Calculated properties

MgCd2ZnTe4 [I-4, no. 82] was studied in r2SCAN, where its electronic dielectric permittivity ε_el (r2SCAN meta-GGA) equals 6.80. Ca5Ga6O14 [Cmc21, no. 36] was studied in r2SCAN, where its electronic dielectric permittivity ε_el (r2SCAN meta-GGA) equals 3.23. Within r2SCAN, cryolite-type Na3InF6 is found to have an electronic dielectric permittivity ε_el (r2SCAN meta-GGA) of 1.97. Within r2SCAN, La3Al5O12 garnet is found to have an electronic dielectric permittivity ε_el (r2SCAN meta-GGA) of 3.56. diopside (CaMgSi2O6) [C2/c, no. 15] was studied in r2SCAN, where its electronic dielectric permittivity ε_el (r2SCAN meta-GGA) equals 2.86. Cs2As3 [Fmmm, no. 69] was studied in r2SCAN, where its electronic dielectric permittivity ε_el (r2SCAN meta-GGA) equals 4.88.